Simulation summary

Ba$_2$SrAl$_2$MoO$_9$ (P$\bar{3}$m1, trigonal) by rMS-RPBEl → mixing energy relative to Sr$_3$Al$_2$MoO$_9$ and Ba$_3$Al$_2$MoO$_9$ in the P$\bar{3}$m1 structure 4.279 meV per atom